At the r²SCAN level, cubic Fe2 Sc1 Ta1 (1 1 0) [Fm-3m] (thickness t = 4.3 Å) (remark: doubtful) shows a work function Φ of 3.90 eV.

At the r²SCAN level, rhombohedral B1 Ga1 Sb2 (11-20) [R3m] (thickness t = 4.0 Å) shows a valence band maximum below the vacuum level of 5.22 eV.